Simulation summary

r²SCAN+rVV10 gives Al(100) (Fm-3m) grown on NbGa₃(001) (I4/mmm) a work of separation W_sep of 2.82 J m⁻², a minimum distance across the interface d_min of 2.58 Å and a Φ(Al) − Φ(NbGa₃) of 0.00 eV.
r²SCAN+rVV10 predicts that CuAu(101) on top of Zr-ended ZrB₂(0001) (aluminium diboride structure) has a work of separation W_sep of 3.95 J m⁻², an adhesion work (no more than twice the surface energy of the metal) of 2.81 J m⁻², a contact angle of 0 ° and an interlayer distance at the interface of 2.29 Å.
r²SCAN+rVV10 predicts that TiO₂(112) (I4₁/amd) grown on AlGaN₂(100) (Pmc2₁) [wurtzite (11-20)] has a work of separation W_sep of 2.88 J m⁻², a minimum distance across the interface d_min of 1.75 Å and an interface dipole of 1.10 eV.
r²SCAN+rVV10 predicts that Pa(101) (I4/mmm) grown on MoTe₂(001) (P2₁/m) has a work of separation W_sep of 1.64 J m⁻², a minimum distance across the interface d_min of 3.06 Å and a Φ(Pa) − Φ(MoTe₂) of -1.20 eV.
r²SCAN+rVV10 predicts that AlInAs₂(112) (P-4m2) [zincblende (110)] grown on Pb₂O₃(10-1) (P2₁/c) has a work of separation W_sep of 1.74 J m⁻², a minimum distance across the interface d_min of 1.76 Å and an interface dipole of 0.03 eV.
r²SCAN+rVV10 predicts that HoTe(100) (Fm-3m) grown on Al(100) (Fm-3m) has a work of separation W_sep of 1.17 J m⁻², a minimum distance across the interface d_min of 2.91 Å and a Φ(HoTe) − Φ(Al) of -0.93 eV.
r²SCAN+rVV10 predicts that Sr₂Ta₂O₇(010) (Cmcm) grown on Sr₂NBr(10-14) (R-3m) has a work of separation W_sep of 0.91 J m⁻², a minimum distance across the interface d_min of 2.50 Å and an interface dipole of 0.31 eV.
r²SCAN+rVV10 predicts that NbAs₂(10-1) (C2/m) grown on Rb₂PtCl₆(111) (Fm-3m) (remark: this method failed a lab check: work of separation) has a work of separation W_sep of 0.25 J m⁻².
r²SCAN+rVV10 predicts that CaAgP(10-10) (P-62m) grown on CdS(111)A (F-43m) has a work of separation W_sep of 1.31 J m⁻², a minimum distance across the interface d_min of 2.68 Å and an interface dipole of -1.36 eV.
r²SCAN+rVV10 gives AuZn(111) (Pm-3m) grown on BN(0001) (P6₃/mmc) (remark: this method failed a lab check: work of separation) a work of separation W_sep of 0.50 J m⁻².
r²SCAN+rVV10 gives Ni₃Sn₄(100) (C2/m) grown on LaZn₅(10-10) (P6/mmm) a work of separation W_sep of 2.94 J m⁻², a minimum distance across the interface d_min of 2.46 Å and a Φ(Ni₃Sn₄) − Φ(LaZn₅) of 1.17 eV.
r²SCAN+rVV10 gives LaPd₃(111) (Pm-3m) grown on BN(0001) (P6₃/mmc) (remark: this method failed a lab check: work of separation) a work of separation W_sep of 0.51 J m⁻².
r²SCAN+rVV10 gives Ta₂Ni(101) (I4/mcm) grown on Mo₅Si₃(100) (I4/mcm) a work of separation W_sep of 5.08 J m⁻², a minimum distance across the interface d_min of 2.36 Å and a Φ(Ta₂Ni) − Φ(Mo₅Si₃) of 0.16 eV.
r²SCAN+rVV10 gives P-3m1 Mg3Sb2(10-11) on Fddd RuAl2(001) a work of separation W_sep of 1.45 J m⁻², a minimum distance across the interface d_min of 2.71 Å and an interface dipole of -1.49 eV.
r²SCAN+rVV10 predicts that NiS(11-20) (R3m) grown on Rb₂CaH₄(001) (I4/mmm) (remark: this method failed a lab check: work of separation) has a work of separation W_sep of 0.52 J m⁻².
r²SCAN+rVV10 predicts that GaP(110) (F-43m) grown on TlCl(110) (Pm-3m) has a work of separation W_sep of 0.66 J m⁻², a minimum distance across the interface d_min of 2.43 Å and an interface dipole of 1.17 eV.
r²SCAN+rVV10 predicts that P21/m ZrS3(001) on P6322 BaAl2O4(0001) has a work of separation W_sep of 0.42 J m⁻², a minimum distance across the interface d_min of 2.63 Å and an interface dipole of -0.63 eV.
r²SCAN+rVV10 predicts that Sm(0001) (P6₃/mmc) grown on CdTe(110) (F-43m) (remark: this method failed a lab check: work of separation) has a work of separation W_sep of 1.73 J m⁻².
r²SCAN+rVV10 predicts that ScGe(010) (Cmcm) grown on RbNdS₂(10-14) (R-3m) (remark: this method failed a lab check: work of separation) has a work of separation W_sep of 0.75 J m⁻².
r²SCAN+rVV10 gives CoO(100) (Fm-3m) grown on Cu₂CdGeTe₄(001) (I-42m) a work of separation W_sep of 0.77 J m⁻², a minimum distance across the interface d_min of 2.00 Å and an interface dipole of -0.52 eV.
r²SCAN+rVV10 gives CoGa(110) (Pm-3m) grown on IrO₂(100) (P4₂/mnm) a work of separation W_sep of 2.43 J m⁻², a minimum distance across the interface d_min of 1.84 Å and a Φ(CoGa) − Φ(IrO₂) of -1.23 eV.
r²SCAN+rVV10 predicts that Rh(001) on top of ZrSiO₄(101) (zircon structure) (remark: this method failed a lab check: a work of adhesion's change between two substrates) has a work of separation W_sep of 1.83 J m⁻², an adhesion work (no more than twice the surface energy of the metal) of 1.83 J m⁻² and a contact angle of 114 °.
r²SCAN+rVV10 predicts that Ta(110) on top of C(110) (diamond structure) (remark: this method failed its lab check) has a work of separation W_sep of 6.05 J m⁻², an adhesion work (no more than twice the surface energy of the metal) of 5.72 J m⁻² and a contact angle of 0 °.
r²SCAN+rVV10 predicts that P42/mnm Bi2MgO6(100) on P63mc AlN(10-10) has a work of separation W_sep of 2.73 J m⁻², a minimum distance across the interface d_min of 1.79 Å and an interface dipole of 1.72 eV.
r²SCAN+rVV10 predicts that Zr(0001) on CaF2(111) (fluorite structure) (remark: this method failed a lab check: a work of adhesion's change between two substrates) has a work of separation W_sep of 0.79 J m⁻², an adhesion work (no more than twice the surface energy of the metal) of 0.79 J m⁻² and a contact angle of 127 °.
r²SCAN+rVV10 gives CdSe(110) (F-43m) grown on Mg₂GeO₄(110) (Fd-3m) a work of separation W_sep of 1.32 J m⁻², a minimum distance across the interface d_min of 2.13 Å and an interface dipole of -0.67 eV.
r²SCAN+rVV10 predicts that DyH₂(111) (Fm-3m) grown on TbAsO₄(100) (I4₁/amd) (remark: this method failed a lab check: work of separation) has a work of separation W_sep of 0.98 J m⁻².
r²SCAN+rVV10 predicts that C2/m HgCdO2(100) on I-42d MgSiAs2(110) has a work of separation W_sep of 1.31 J m⁻², a minimum distance across the interface d_min of 1.61 Å and an interface dipole of -0.26 eV.
r²SCAN+rVV10 gives TiW(100) (Fd-3m) [bcc (100)] grown on PbSe(100) (Fm-3m) (remark: this method failed a lab check: work of separation) a work of separation W_sep of 2.33 J m⁻².
r²SCAN+rVV10 predicts that C2/m In2Si2O7(110) on F-43m AlP(110) has a work of separation W_sep of 1.45 J m⁻², a minimum distance across the interface d_min of 1.66 Å and an interface dipole of -0.71 eV.
r²SCAN+rVV10 predicts that InGaP₂(112) (P-4m2) [zincblende (110)] grown on Ga₂AsP(112) (P-4m2) [zincblende (110)], fit 2 has an ideal work of separation of 1.88 J m⁻², a closest atomic contact across the interface of 2.34 Å and an interface dipole of -0.07 eV.
r²SCAN+rVV10 gives TiH₂(101) (I4/mmm) grown on Ba₃GeO(010) (Pnma) (remark: this method failed a lab check: work of separation) a work of separation W_sep of 0.85 J m⁻².